Computed values

Si4Ge5C (R3m); GFN1-xTB (tight binding); bulk modulus K: 94 GPa